DFT results

## HgCdO2 (C2/m), (11-1) surface, ending in O over HgCd, from the bulk band edges
hybrid DFT (HSE06) results
ionization potential: 6.15 eV